Simulation summary

Sr2C2I [C2/m] by r²SCAN => volume 25.6 Å³/atom
LiRaP [P4/nmm] by HSE => calculated band gap 0.85 eV